Calculated properties

- FrTcF8 (space group No. 129): r²SCAN + SOC spin splitting ΔEVB 0.00 meV, linear spin-splitting coefficient for holes 0.00 eV Å, SOC-induced conduction-band spin splitting 0.00 meV, SOC-induced spin-splitting parameter α (conduction band) 0.00 eV Å
- TlScSeS (space group No. 160): r²SCAN + SOC spin splitting ΔEVB 0.00 meV, linear spin-splitting coefficient for holes 0.14 eV Å, SOC-induced conduction-band spin splitting 16 meV, SOC-induced spin-splitting parameter α (conduction band) 0.21 eV Å
- SrTeSe2 (space group No. 1): r²SCAN + SOC spin splitting ΔEVB 65 meV, SOC-induced conduction-band spin splitting 100 meV, SOC-induced spin-splitting parameter α (conduction band) 0.64 eV Å
- Pb6CdTeO10 (space group No. 20): r²SCAN + SOC spin splitting ΔEVB 16 meV, linear spin-splitting coefficient for holes 0.18 eV Å, SOC-induced conduction-band spin splitting 17 meV, SOC-induced spin-splitting parameter α (conduction band) 0.38 eV Å
- AuRhCl4 (space group C2/c): r²SCAN + SOC spin splitting ΔEVB 0.00 meV, linear spin-splitting coefficient for holes 0.00 eV Å, SOC-induced conduction-band spin splitting 0.00 meV, SOC-induced spin-splitting parameter α (conduction band) 0.00 eV Å
- LiCu2SbS4 (space group No. 121): r²SCAN + SOC spin splitting ΔEVB 0.00 meV, linear spin-splitting coefficient for holes 0.08 eV Å, SOC-induced conduction-band spin splitting 0.00 meV, SOC-induced spin-splitting parameter α (conduction band) 0.16 eV Å
- Bi2(SO4)3 (space group No. 15): r²SCAN + SOC spin splitting ΔEVB 0.00 meV, linear spin-splitting coefficient for holes 0.00 eV Å, SOC-induced conduction-band spin splitting 0.00 meV, SOC-induced spin-splitting parameter α (conduction band) 0.00 eV Å
- PaTeClO6 (space group No. 74): r²SCAN + SOC spin splitting ΔEVB 0.00 meV, linear spin-splitting coefficient for holes 0.00 eV Å, SOC-induced conduction-band spin splitting 0.00 meV, SOC-induced spin-splitting parameter α (conduction band) 0.00 eV Å
- BiSbSe3 (space group No. 62): r²SCAN + SOC spin splitting ΔEVB 0.00 meV, linear spin-splitting coefficient for holes 0.00 eV Å, SOC-induced conduction-band spin splitting 0.00 meV, SOC-induced spin-splitting parameter α (conduction band) 0.00 eV Å
- Mg2NbNi3Sb3 (space group No. 9): r²SCAN + SOC spin splitting ΔEVB 0.00 meV, linear spin-splitting coefficient for holes 0.15 eV Å, SOC-induced conduction-band spin splitting 0.00 meV, SOC-induced spin-splitting parameter α (conduction band) 0.07 eV Å
- Ca3InAs3 (space group No. 62): r²SCAN + SOC spin splitting ΔEVB 0.00 meV, linear spin-splitting coefficient for holes 0.00 eV Å, SOC-induced conduction-band spin splitting 0.00 meV, SOC-induced spin-splitting parameter α (conduction band) 0.00 eV Å
- TlSrSCl (space group No. 160): r²SCAN + SOC spin splitting ΔEVB 0.00 meV, SOC-induced conduction-band spin splitting 200 meV, SOC-induced spin-splitting parameter α (conduction band) 0.63 eV Å